Ag at a substitutional site (AgGe) in Ge-I (total magnetization (μB): 1 for q = 0, 2 for q = -1) was studied in DD-r²SCAN + one-dimensional multiphonon theory with HSE06 coupling (remark: the spin is unsure; from an extrapolated curve; other routes probably dominate; such values missed their lab check badly, and real capture can be far faster), where its direct multiphonon capture cross-section at 300 K (hole capture at charge -1) equals 5.4e-17 cm².

oxygen vacancy with incorporated hydrogen near the interface between amorphous HfO2 and the amorphous InGaZnO4 beneath it (1.9 Å into the a-HfO2 from interface 1) was studied in HISS (remark: one site in one model; includes a wider rearrangement of the stack; a lower structure may be missing; the passivant doesn't stay bonded at the defect; not checked against measurements), where its binding energy (positive if bound) relative to a free H atom (Fermi level at the VBM of amorphous InGaZnO4) equals 7.33 eV, its binding energy (positive if bound) relative to a free H atom (Fermi level at mid-gap of amorphous InGaZnO4) equals 5.56 eV and its binding energy (positive if bound) relative to a free H atom (Fermi level at the CBM of amorphous InGaZnO4) equals 3.78 eV.

Ti:HfO2 in the antipolar Pbca phase, 3.12 cation% Ti (fully relaxed, single Hf31TiO64 SQS) was studied in r2SCAN (remark: not checked against measurements), where its shortest edge of the pseudocubic cell equals 4.996 Å, its middle edge of the pseudocubic cell equals 5.055 Å and its longest edge of the pseudocubic cell equals 5.222 Å.

Within HSE06, Bi on Ge's site in alpha-GeTe in R3m is found to have a distance from the Bi atom to its nearest neighbour, Te (charge +1) of 2.96 Å and a displacement of the Bi atom from the lattice site (charge +1) of 0.05 Å.

Within PBE0-D3(BJ)/SMD//B3LYP-D4, the rupture by HF in an aqueous medium of the silicon-silicon bond in the SiH(GeH3)(SiH3)-SiH3 cluster used to model SiGe (microsolvated by 3 extra waters, 1 mol/L etchant, associative route) (remark: this method missed its lab check) is found to have a Gibbs energy barrier at 25 °C (largest rise from the reactants or any minimum reached first) of 127.0 kJ/mol and a log10 of the Eyring rate per bond in s⁻¹ (25 °C, 1 mol/L of etchant) of -9.5.

Within HSE06 on r²SCAN geometries, the intrinsic stacking fault on (111) in CdTe in F-43m (under 3% compressive strain along the plane's normal, counting the work against that constant stress, repeated every 51 Å) (remark: not checked against measurements; a shift away from the gap comes only from the repetition) is found to have a calculated band gap narrowing of -0.016 eV, a valence band edge relative to the perfect crystal's of -0.008 eV and a conduction band edge relative to the perfect crystal's of 0.009 eV.

Within DD-PBE0 on HSE06 geometries, Sn on Si's site next to a vacancy of Si in diamond cubic Si in Fd-3m (charge 0, spin 1, about D3d symmetry, nucleus: Si with 3 Si at 2.35 to 2.40 Å and 1 Sn at 2.86 Å, with the most spin, mean of 6 alike) (remark: the ground state is unsure) is found to have a net spin on the atom (in its Voronoi cell) of 0.173 electrons.

A Ga atom (neighbours O at 1.81, 1.87 and 1.89 Å; nearest metal In at 2.93 Å; 2.34 Å from the defect) with the most spin in its sphere at an O vacancy holding one H (charge 0; as H on metal; the missing O was bonded to 1 In, 1 Ga and 2 Zn; nearest metals Zn at 1.7 Å, In at 2.1 Å, Ga at 2.3 Å, Zn at 2.4 Å and In at 3.4 Å) in amorphous InGaZnO4 (cooled at 270 K/ps) was studied in r2SCAN (remark: not checked against measurements; a learned potential made the glass; it may ionize in a larger cell; this method's Ga and In couplings were 30 to 70% too small in two measured radicals; the isotropic part lacks core polarization; this form is never the stable one in HSE06), where its isotropic ⁶⁹Ga hyperfine coupling equals 1471 MHz, its principal ⁶⁹Ga hyperfine value (smallest in size) equals 1415 MHz, its principal ⁶⁹Ga hyperfine value (middle in size) equals 1420 MHz and its principal ⁶⁹Ga hyperfine value (largest in size) equals 1580 MHz.

Within HSE06, amorphous In-Ga-O (In:Ga = 1:2) containing one interstitial O2 molecule (adjacent to a void, where the charge 0 state is a triplet O2 molecule with no metal bound to either O, Fermi energy at the conduction band edge, relative to gaseous O2) (remark: a learned potential made the glass; not checked against measurements, and a related check on crystals missed; without dispersion; one site in one model; includes a lasting rearrangement of the glass) is found to have a formation energy (charge -2) of 0.33 eV.

The reaction O-H* + Hf(OtBu)4 → O-Hf(OtBu)3* + tBuOH (Hf(OtBu)4 = tetrakis(tert-butoxo)hafnium) on amorphous TiO2 film surface with an areal OH density of 4.1/nm² (surface cell area 1.46 nm², p = 10 Pa) was studied in transition-state theory on optB88-vdW//r²SCAN+rVV10 (remark: r2SCAN+rVV10 missed its lab check on sticking probabilities; an upper limit; crowded by its periodic images; no saddle was found; one patch of a glass that a learned potential made; the path is probably at a poor site), where its log10 of the net rate per site in s⁻¹, ignoring competing reactions (150 °C) equals 2.4, its log10 of the net rate per site in s⁻¹, ignoring competing reactions (250 °C) equals 4.0, its log10 of the net rate per site in s⁻¹, ignoring competing reactions (350 °C) equals 4.0 and its log10 of the net rate per site in s⁻¹, ignoring competing reactions (450 °C) equals 4.0.

A vacancy on the O sublattice of monoclinic Ga2O3 (O site (CN = 3, two octahedral Ga neighbors), defect charge +2, carrier scattering of phonons excluded, mean over crystal directions) was studied in HSE06 (partly with r²SCAN force constants) + T-matrix and Boltzmann transport (remark: the same calculation in r2SCAN missed its lab check on dopants that give free carriers; the defect's scattering is probably a little low; a lower structure may have been missed; this charge state may not be the stable one), where its threshold defect concentration (lowering the lattice thermal conductivity at 300 K by 10%) equals 2.1e+19 cm⁻³ and its threshold defect concentration (lowering the lattice thermal conductivity at 300 K by 50%) equals 3.5e+20 cm⁻³.

Within HSE06 on r²SCAN geometries, an O atom (bonded to 3 In and 1 Zn; 3.54 Å from the defect) at an O vacancy holding one H (charge -1; as H on metal; the missing O was bonded to 3 In and 1 Zn; nearest metals In at 1.8 Å, In at 2.0 Å, Zn at 2.1 Å, In at 3.2 Å and In at 3.4 Å) in a-In-Zn-O (cation ratio In:Zn = 2:1) (remark: such values missed their lab check; a learned potential made the glass; it may ionize in a larger cell; metals trap two of the electrons, and in HSE06 such forms are almost never as stable as charge +1; includes a lasting rearrangement of the glass) is found to have a quadrupole coupling C_Q of ¹⁷O of 3.95 MHz.

Within HSE06 on r²SCAN+rVV10 geometries, sphalerite-type AlN with Ga occupying 50% of the cation sublattice (fully relaxed, single Al24Ga24N48 SQS) (remark: not checked against measurements) is found to have a highest filled level relative to the wurtzite phase's (aligned at the anions) of -0.05 eV and a lowest empty level relative to the wurtzite phase's (aligned at the anions) of -0.20 eV.

Within PBE0-D3(BJ)//ωB97X-D3(BJ), the gas-phase dissociative ionization e⁻ + C4F10 → n-C4F9⁺ + F + 2 e⁻ (parent molecule: decafluorobutane) is found to have a thermochemical threshold energy at 0 K of 14.10 eV.

A C atom (bonded to H, 2 C and Mg; one of 6 alike) of intact adsorbed MgCp2 on amorphous SiO2 with 4.1 OH per nm² (coverage 0.69 per nm²) was studied in r²SCAN ΔSCF on r²SCAN+rVV10 geometries (remark: its lab check passed, but had no case like this; one small patch, and a learned potential made the glass; the surface is metastable, as it has a lower form; partly dissociated, with a bond stretched by over 18%), where its core-level C 1s binding energy (from the vacuum level of the adsorbate-free surface, calibrated to one measured line) equals 288.81 eV.

a freestanding HfO2 membrane with (110) faces and 6 cation layers, derived from the tetragonal P42/nmc polymorph (Miller indices referred to a 3.6 × 3.6 × 5.2 Å cell, 2 HF adsorbed per 26 Å² surface cell on each side) was studied in r²SCAN+rVV10 (remark: not checked against measurements; it may have no barrier to the lower form; the bare film was held to its symmetry; only metastable), where its energy change from the bare film (per HF taken up, negative if favorable) equals -2.700 eV.